Calculated properties

| crystal | symmetry | case | functional | site spin magnetisation (Voronoi-cell integration) [electrons] |
|---|---|---|---|---|
| baddeleyite-type hafnium dioxide | - | V_O–La_Hf center, charge +2, spin 1/2, on the O site with 3 Hf at a mean 2.08 Å, about C1 symmetry, nucleus: La with 8 O at 2.22 to 3.26 Å, part of the defect, 3.26 Å from the atom with the most spin | DD-PBE0 on HSE06 geometries | -0.004 |
| low quartz (silicon(IV) oxide) | - | N_O–Ga_Si center, charge -1, spin 1/2, about C1 symmetry, nucleus: Si with 3 O at 1.62 to 1.63 Å and 1 N at 1.69 Å, 1.69 Å from the atom with the most spin | r2SCAN on HSE06 geometries | 0.015 |
| c-elemental silicon | - | H_i–Fe_i center, charge +1, spin 1, about Cs symmetry, nucleus: Si with 1 H at 1.72 Å, 1 Fe at 2.30 Å and 4 Si at 2.35 to 2.55 Å, 2.3 Å from the atom with the most spin | PBEsol on HSE06 geometries | 0.018 |
| β-trisilicon tetranitride | - | V_N–Ti_Si center, charge -2, spin 1/2, on the N site with 3 Si at a mean 1.74 Å, about Cs symmetry, nucleus: Si with 3 N at 1.78 to 1.81 Å, 2.57 Å from the atom with the most spin, mean of 2 alike | DD-PBE0 on HSE06 geometries | 0.022 |
| 4H-SiC | P63mc | Si on C's site, 4H polytype, charge +1, spin 1/2, on the quasi-cubic site of C, about C1 symmetry, nucleus: Si with 4 C at 1.88 to 1.91 Å, 4.8 Å from the atom with the most spin | PBEsol on HSE06 geometries | 0.017 |